Computed values

We ran PBE on a neutral Hf vacancy in Hf2Ge in I4/mcm (24-atom cell, Hf-rich) (remark: doubtful: it includes the strain energy of another functional's geometry) and found that its formation energy E_f is 3.85 eV. We ran r2SCAN on a neutral missing O atom (site 2 of 6) in CaMn2Si4O12 in C2 (38 atoms per supercell, pure elements as reference) and found that its formation energy E_f is 6.09 eV. We ran MACE-MPA-0 (machine-learned potential) on a neutral missing Te atom in In2CTe in R3m (28 atoms per supercell, pure elements as reference) and found that its formation energy E_f is 0.84 eV. When a neutral missing Si atom (site 3 of 4) in TiPt3Si4 in Pm (32 atoms per supercell, pure elements as reference) is calculated with rev-vdW-DF2 (remark: doubtful: it includes the strain energy of another functional's geometry), the formation energy E_f is 1.90 eV. We ran PBE+D3(BJ) on neutral Se on the W site (next to 6 Se) in W2SSe3 in P3m1 (24 atoms per supercell, pure elements as reference) and found that its formation energy E_f is 5.04 eV. We ran r2SCAN+D3(BJ) on a neutral single vacancy in trigonal Se (27 atoms per supercell, pure elements as reference) and found that its formation energy E_f is 1.43 eV. When a neutral missing Te atom (site 6 of 7) in Mo4SeTe7 in Pm (24 atoms per supercell, pure elements as reference) is calculated with r2SCAN (remark: doubtful: it includes the strain energy of another functional's geometry), the formation energy E_f is 2.82 eV. When a neutral missing Si atom (site 3 of 3) in Si3Ge2Sn in Imm2 (30 atoms per supercell, pure elements as reference) is calculated with PBE (remark: doubtful: it includes the strain energy of another functional's geometry), the formation energy E_f is 0.69 eV. When a neutral missing Si atom in AlB2-type LuSi2 (Si-rich case, periodic cell with 36 atoms) is calculated with PBE+D3 (remark: doubtful: it includes the strain energy of another functional's geometry), the formation energy E_f is -0.54 eV. When a neutral missing N atom (next to 3 In and 3 Y) in YSc2InN4 in R3m (32 atoms per supercell, pure elements as reference) is calculated with optB88-vdW (remark: doubtful: it includes the strain energy of another functional's geometry), the formation energy E_f is 2.78 eV. We ran PBE on the neutral Ca self-interstitial in CaS in R-3m (Ca-rich chemical potentials, 32 atoms per supercell, biaxial ε∥ = +1.2% in (111)) and found that its formation energy E_f is 4.17 eV. We ran PET-OMat-S (machine-learned potential) on the neutral As self-interstitial in Al4PAs3 in Amm2 (64 atoms per supercell, pure elements as reference) and found that its formation energy E_f is 3.06 eV. We ran LDA on a neutral missing Zr atom in D019 ZrNi3 in P63/mmc (Ni-rich case, periodic cell with 24 atoms) (remark: doubtful: it includes the strain energy of another functional's geometry) and found that its formation energy E_f is 3.90 eV. We ran SevenNet-l3i5+D3(BJ) (machine-learned potential) on a neutral Al-on-Sc antisite in ScIn2AlO6 in R3 (40-atom cell, from the pure elements) and found that its formation energy E_f is 1.63 eV. When a neutral interstitial N atom in FeSi-type CoSi (Si-rich case, periodic cell with 32 atoms) is calculated with PBE (remark: doubtful: it includes the strain energy of another functional's geometry), the formation energy E_f is 3.74 eV. When a neutral interstitial H atom in MgZn4O5 in Cm (30 atoms per supercell, pure elements as reference) is calculated with SevenNet-l3i5 (machine-learned potential), the formation energy E_f is 0.97 eV. We ran PBEsol on a neutral interstitial H atom in Na3As in P63/mmc (Na-rich case, periodic cell with 24 atoms) and found that its formation energy E_f is 0.93 eV. When a neutral missing Mo atom (next to 3 S and 3 Te) in Mo2STe3 in P3m1 (24 atoms per supercell, pure elements as reference) is calculated with PET-OMat-S (machine-learned potential) (remark: doubtful: it includes the strain energy of another functional's geometry), the formation energy E_f is 3.42 eV. When a neutral missing Ga atom in GaAl2PAs2 in Imm2 (30 atoms per supercell, pure elements as reference) is calculated with PBE, the formation energy E_f is 4.11 eV. When neutral Ga on the In site in InGaAs2 in P3m1 (36 atoms per supercell, pure elements as reference) is calculated with PBEsol, the formation energy E_f is -0.26 eV. When a neutral missing Pt atom in CdI2-type PtSe2 (Pt-rich case, periodic cell with 27 atoms) is calculated with PBEsol, the formation energy E_f is 2.16 eV. When a neutral missing Sb atom (4-fold site) in LaAgSb2 in P4/nmm (32 atoms per supercell, pure elements as reference) is calculated with PBEsol, the formation energy E_f is 2.08 eV. We ran PW91 on a neutral B interstitial in CsRbB2C14 in Cm (36-atom cell, from the pure elements) (remark: doubtful: it includes the strain energy of another functional's geometry) and found that its formation energy E_f is 5.66 eV. When a neutral missing P atom in BPS4 in I222 (referenced to the elemental phases, 36 atoms per supercell, biaxial ε∥ = +2.4% in (001)) is calculated with r2SCAN+D3(BJ) (remark: doubtful: it includes the strain energy of another functional's geometry), the formation energy E_f is 2.93 eV.